Calculations on the Pt adatom defect in free-standing monolayer h-BN with rev-vdW-DF2 (remark: not checked against measurements) yield a zero-charge defect formation energy, bulk fcc platinum reservoir of 4.09 eV.